wurtzite aluminum nitride (space group P63mc, no. 186), vacancy–gallium complex (V_N–Ga_Al), charge +2, spin 1/2, about Cs symmetry, nucleus: Al with 4 N at 1.88 to 1.89 Å, 3.13 Å from the atom with the most spin by HSE06 -> quadrupole coupling eQVzz/h of ²⁷Al 0.83 MHz, field-gradient asymmetry η 0.65, net spin on the atom (in its Voronoi cell) 0.004 electrons, net s spin on the atom (in its PAW sphere) 0.001 electrons, net p spin on the atom (in its PAW sphere) -0.001 electrons
corundum (alumina), vanadium incorporated on the aluminum sublattice, charge 0, spin 1, about C3 symmetry, nucleus: Al with 6 O at 1.85 to 1.97 Å, 3.52 Å from the atom with the most spin, mean of 6 alike by HSE06 -> quadrupole coupling eQVzz/h of ²⁷Al 2.26 MHz, field-gradient asymmetry η 0.82, net spin on the atom (in its Voronoi cell) 0.002 electrons, net s spin on the atom (in its PAW sphere) 0.001 electrons, net p spin on the atom (in its PAW sphere) 0.001 electrons